With HSE06, we obtain for a Mg-on-Si substitution adjacent to a Ga-on-Si substitution in α-quartz silica (ground-state configuration in each charge state) (remark: depends on the cell's size; not checked against measurements) a relaxation volume in charge state -1 with the Fermi level at the valence band maximum of 36.2 Å3, a defect relaxation volume in charge state -1 at E_F = E_CBM of 19.3 Å3, a strain derivative of the defect formation energy, dE_f/dε, for biaxial tension in the (001) plane, q = -1, E_F at the VBM of -197 meV/%, a dE_f/dε for uniaxial stress ∥ [100] (ε > 0 in tension, q = -1, E_F = E_VBM, min. over orientations) of -124 meV/% and an upper limit over orientations of the formation energy vs. tensile strain slope, uniaxial stress along [100], charge -1, Fermi energy at the valence band edge of -40 meV/%.
Calculations on a Sc-on-Al substitution adjacent to a Ge-on-Al substitution in aluminum nitride (ground-state configuration in each charge state) with HSE06 (remark: not checked against measurements) yield a relaxation volume in charge state -1 with the Fermi level at the valence band maximum of 14.6 Å3, a defect relaxation volume in charge state -1 at E_F = E_CBM of 7.6 Å3, a strain derivative of the defect formation energy, dE_f/dε, for biaxial tension in the (001) plane, q = -1, E_F at the VBM of -339 meV/%, a dE_f/dε for uniaxial stress ∥ [100] (ε > 0 in tension, q = -1, E_F = E_VBM, min. over orientations) of -134 meV/% and an upper limit over orientations of the formation energy vs. tensile strain slope, uniaxial stress along [100], charge -1, Fermi energy at the valence band edge of -114 meV/%.
With HSE06, we obtain for a Be vacancy defect adjacent to a Li-on-Be substitution in α-beryllium oxide (ground-state configuration in each charge state) (remark: not checked against measurements) a relaxation volume in charge state -1 with the Fermi level at the valence band maximum of 8.0 Å3, a defect relaxation volume in charge state -1 at E_F = E_CBM of 0.0 Å3, a strain derivative of the defect formation energy, dE_f/dε, for biaxial tension in the (001) plane, q = -1, E_F at the VBM of -280 meV/%, a dE_f/dε for uniaxial stress ∥ [100] (ε > 0 in tension, q = -1, E_F = E_VBM, min. over orientations) of -134 meV/% and an upper limit over orientations of the formation energy vs. tensile strain slope, uniaxial stress along [100], charge -1, Fermi energy at the valence band edge of -91 meV/%.
With HSE06, we obtain for a Cl-on-O substitution adjacent to a Cl-on-O substitution in α-alumina in R-3c (ground-state configuration in each charge state) (remark: not checked against measurements) a relaxation volume ΔV_rel of the 0 charge state of 31.9 Å3, a strain derivative of the formation energy in charge state 0 under tensile biaxial strain in the (001) plane of -890 meV/%, a rate of change of the formation energy with uniaxial-stress tensile strain along [100], q = 0, lowest value over orientations of -336 meV/% and a dE_f/dε for uniaxial stress ∥ [100] (ε > 0 in tension, q = 0, max. over orientations) of -288 meV/%.
With r²SCAN, we obtain for H in an interstitial position adjacent to a Hf-on-Y substitution in cubic yttrium oxide in Ia-3 (ground-state configuration in each charge state) (remark: the pair may not be bound; not checked against measurements) a relaxation volume in charge state +2 with the Fermi level at the valence band maximum of -3.4 Å3, a defect relaxation volume in charge state +2 at E_F = E_CBM of 5.3 Å3, a (dE_f/dε_∥)_min over orientations, (001) biaxial strain, tension positive, q = +2, E_F = E_VBM of 22 meV/%, a largest (most positive) strain derivative of the formation energy among defect orientations, (001) biaxial tension, charge state +2, Fermi level at the valence band maximum of 47 meV/%, a dE_f/dε for uniaxial stress ∥ [110] (ε > 0 in tension, q = +2, E_F = E_VBM, min. over orientations) of -8 meV/% and an upper limit over orientations of the formation energy vs. tensile strain slope, uniaxial stress along [110], charge +2, Fermi energy at the valence band edge of 36 meV/%.
With HSEsol, we obtain for a Nb-on-Hf substitution adjacent to a Lu-on-Hf substitution in baddeleyite-type hafnium oxide (ground-state configuration in each charge state) (remark: not checked against measurements) a relaxation volume in charge state +1 with the Fermi level at the valence band maximum of 0.0 Å3 and a defect relaxation volume in charge state +1 at E_F = E_CBM of 1.8 Å3.
Calculations on Cr in an interstitial position in sinoite (disilicon dinitride oxide) (in the lowest-lying minimum on its diffusion path) with PBEsol (remark: a rival form or path lies close; not checked against measurements) yield a relaxation volume in charge state +2 with the Fermi level at the valence band maximum of -10.2 Å3 and a defect relaxation volume in charge state +2 at E_F = E_CBM of 10.6 Å3.
Calculations on H in an interstitial position adjacent to Mg at a substitutional site in cubic diamond (carbon) (ground-state configuration in each charge state) with HSE06 yield a relaxation volume in charge state -1 with the Fermi level at the valence band maximum of 12.9 Å3, a defect relaxation volume in charge state -1 at E_F = E_CBM of 12.0 Å3, a (dE_f/dε_∥)_min over orientations, (001) biaxial strain, tension positive, q = -1, E_F = E_VBM of -677 meV/%, a largest (most positive) strain derivative of the formation energy among defect orientations, (001) biaxial tension, charge state -1, Fermi level at the valence band maximum of -640 meV/%, a dE_f/dε for uniaxial stress ∥ [110] (ε > 0 in tension, q = -1, E_F = E_VBM, min. over orientations) of -410 meV/% and an upper limit over orientations of the formation energy vs. tensile strain slope, uniaxial stress along [110], charge -1, Fermi energy at the valence band edge of -223 meV/%.